HSE06+rVV10 on r2SCAN+rVV10 geometries gives one lead atom on an unsupported 1H-phase WS$_2$ monolayer with one sulfur vacancy on the upper side (remark: not checked against measurements; assumes that the spin changes freely) a ΔE‡ for downward passage through the sheet, relative to the landing site on the upper face of 8.66 eV and a through-sheet diffusion barrier from below, starting at the landing site of 6.60 eV. rev-vdW-DF2 on r2SCAN+rVV10 geometries gives one vanadium atom on free-standing monolayer 1H-WS$_2$ with one tungsten vacancy (remark: not checked against measurements; a trap on the path costs more to leave; leaving the opening costs more; this method shows no barrier at that structure) a penetration barrier through the sheet from the landing site of -0.05 eV.